First-principles data

| crystal | space group | functional | E_form [eV/atom] |
|---|---|---|---|
| Al3GaC2O2 | Fmm2, orthorhombic | SCAN+rVV10 | -1.3 |
| SrGeSSe | P4/mmm, tetragonal | r2SCAN | -1.1 |